Calculated properties

Q: What does r²SCAN+rVV10 give for a freestanding polar orthorhombic (Pmn2_1) HfO2 (011) slab with 8 cation layers (indexed using lattice constants 3.4 × 5.1 × 3.8 Å, uncoated, each face named for its polarity prior to relaxation) (remark: this method missed its lab check; the film left that phase as it relaxed, and what it became depends on the search; the phase may yet survive in DFT; a lower form may have been missed)?
A: The deviation of the cation interplanar spacing d_1,2 from its bulk value (planes indexed from the surface with positive polarization charge) is 3.6 %, the deviation of the cation interplanar spacing d_2,3 from its bulk value (planes indexed from the surface with positive polarization charge) is 3.1 %, the deviation of the cation interplanar spacing d_3,4 from its bulk value (planes indexed from the surface with positive polarization charge) is 3.1 %, the deviation of the cation interplanar spacing d_4,5 from its bulk value (planes indexed from the surface with positive polarization charge) is 3.1 %, the deviation of the cation interplanar spacing d_5,6 from its bulk value (planes indexed from the surface with positive polarization charge) is 3.2 % and the deviation of the cation interplanar spacing d_6,7 from its bulk value (planes indexed from the surface with positive polarization charge) is 3.2 %.

Task: estimate the r²SCAN+rVV10 result for a vacuum-separated ZrO2 (001) slab containing 7 cation planes and constructed from the non-centrosymmetric orthorhombic structure (space group Pca2_1) (polar axis along c, clean surfaces, labeled by the as-cut polarization) (remark: this method missed its lab check; the film left that phase as it relaxed, and what it became depends on the search).
Answer: deviation of the cation interplanar spacing d_1,2 from its bulk value (planes indexed from the surface with positive polarization charge) 7.3 %, deviation of the cation interplanar spacing d_2,3 from its bulk value (planes indexed from the surface with positive polarization charge) 4.2 %, deviation of the cation interplanar spacing d_3,4 from its bulk value (planes indexed from the surface with positive polarization charge) 4.5 %, deviation of the cation interplanar spacing d_4,5 from its bulk value (planes indexed from the surface with positive polarization charge) 4.3 %, deviation of the cation interplanar spacing d_5,6 from its bulk value (planes indexed from the surface with positive polarization charge) 4.4 % and deviation of the cation interplanar spacing d_6,7 from its bulk value (planes indexed from the surface with positive polarization charge) 4.7 %

Task: estimate the r²SCAN+rVV10 result for a free-standing (112) film of 8 cation layers cut from tetragonal (P42/nmc) Hf0.5Zr0.5O2 (indexed on a 3.6 × 3.6 × 5.2 Å cell, Hf and Zr in alternate planes, with 5 H2O taken up on each face per 37 Å² cell) (remark: not checked against measurements; the film left that phase as it relaxed, and what it became depends on the search).
Answer: percentage change from bulk in the separation of cation layers 1 and 2 (labelled from the surface inwards, mean of upper and lower faces) -10.5 %, percentage change from bulk in the separation of cation layers 2 and 3 (labelled from the surface inwards, mean of upper and lower faces) 12.4 %, percentage change from bulk in the separation of cation layers 3 and 4 (labelled from the surface inwards, mean of upper and lower faces) -11.2 % and percentage change from bulk in the separation of cation layers 4 and 5 (labelled from the surface inwards, mean of upper and lower faces) 12.8 %

Q: What does r²SCAN+rVV10 give for an isolated Al2O3(001) slab of 6 cation layers built from the θ phase (C2/m) (indexed on a 11.8 × 2.9 × 5.6 Å cell, 2×1 cell, with 1 × (O replaced by 2 Cl) on each face per 34 Å² cell) (remark: not checked against measurements)?
A: The percentage change from bulk in the separation of cation layers 1 and 2 (labelled from the surface inwards, mean of upper and lower faces) is 7.6 %, the percentage change from bulk in the separation of cation layers 2 and 3 (labelled from the surface inwards, mean of upper and lower faces) is 0.5 % and the percentage change from bulk in the separation of cation layers 3 and 4 (labelled from the surface inwards, mean of upper and lower faces) is -0.1 %.